Relaxed structures from a DFT study of the gas-phase protolysis ReCl5 + CH3CH(CH3)OH → Re(CH3CH(CH3)O)Cl4 + HCl

They can include metastable forms and fragments. Learned potentials proposed many of the starting structures.

A free molecule (3 C, 4 Cl, 7 H, 1 O and 1 Re atoms, triplet), relaxed in ωB97X-D3(BJ):
16
pbc="F F F"
Re 0.692 1.933 0.92
C 0.74 -1.538 -0.194
H 0.46 -2.018 0.757
H 1.74 -1.092 -0.094
H 0.786 -2.311 -0.976
C -0.283 -0.486 -0.579
H 0.03 0.04 -1.492
C -1.7 -1.015 -0.715
H -1.738 -1.751 -1.533
H -2.023 -1.506 0.216
H -2.401 -0.2 -0.946
O -0.329 0.511 0.49
Cl 1.948 1.702 -1.018
Cl -0.507 2.226 2.857
Cl 0.05 3.936 0.204
Cl 2.534 1.569 2.105

A free molecule (3 C, 4 Cl, 7 H, 1 O and 1 Re atoms, singlet), relaxed in ωB97X-D3(BJ):
16
pbc="F F F"
Re 1.402 1.568 0.776
C 0.141 -1.698 -0.227
H -0.169 -2.057 0.767
H 1.237 -1.617 -0.259
H -0.171 -2.438 -0.98
C -0.506 -0.361 -0.535
H -0.142 0.032 -1.495
C -2.023 -0.372 -0.488
H -2.405 -1.047 -1.268
H -2.38 -0.727 0.49
H -2.427 0.634 -0.669
O -0.076 0.593 0.489
Cl 2.261 0.982 -1.293
Cl 0.651 2.217 2.844
Cl 1.442 3.693 0.126
Cl 3.165 0.601 1.723

The reactants' complex (3 C, 5 Cl, 8 H, 1 O and 1 Re atoms, triplet), relaxed in ωB97X-D3(BJ):
18
pbc="F F F"
Re 1.242 1.397 1.517
Cl 2.253 1.709 -0.536
Cl 2.524 -0.422 1.822
Cl 0.044 0.918 3.44
Cl 2.454 2.94 2.497
Cl -0.486 2.676 0.777
C 0.481 -1.329 -1.368
H 0.333 -2.325 -0.922
H 1.523 -1.019 -1.209
H 0.302 -1.394 -2.452
C -0.472 -0.321 -0.756
H -0.319 0.672 -1.203
C -1.935 -0.714 -0.846
H -2.229 -0.801 -1.902
H -2.114 -1.687 -0.36
H -2.581 0.049 -0.381
O -0.113 -0.193 0.664
H -0.906 -0.157 1.219

The reactants' complex (3 C, 5 Cl, 8 H, 1 O and 1 Re atoms, triplet), relaxed in ωB97X-V:
18
pbc="F F F"
Re 1.193 1.407 1.516
Cl 2.293 1.72 -0.498
Cl 2.57 -0.331 1.951
Cl -0.096 0.862 3.378
Cl 2.29 3.012 2.551
Cl -0.531 2.668 0.71
C 0.441 -1.387 -1.43
H 0.272 -2.37 -0.959
H 1.505 -1.124 -1.334
H 0.197 -1.463 -2.502
C -0.426 -0.322 -0.786
H -0.237 0.659 -1.248
C -1.913 -0.625 -0.791
H -2.268 -0.714 -1.83
H -2.125 -1.582 -0.282
H -2.484 0.182 -0.305
O 0.011 -0.178 0.615
H -0.691 -0.412 1.243
